DFT results

MgSr2S3 (No. 164) by GLLB-SC => calculated band-gap energy 4.8 eV
Sn3Si5GeC3 (No. 8), -3% biaxial strain in the (001) plane by HSE06 => calculated band-gap energy 0.2 eV
ordered LiBr0.25Cl0.75 (No. 38) by PBEsol => calculated band-gap energy 5.2 eV
Rh2BaSb (No. 166) by HSE06 => calculated band-gap energy 0.0 eV
ZnSiPSb (No. 9) by LDA => calculated band-gap energy 0.8 eV
ordered Ti1.5Zr1.5Au (No. 155) by HISS => calculated band-gap energy 0.0 eV
ZnScAsSe (R3m) by LAK => calculated band-gap energy 2.1 eV
RbLi2YCl6 (R-3), at 2 GPa by HSE06 => calculated band-gap energy 6.7 eV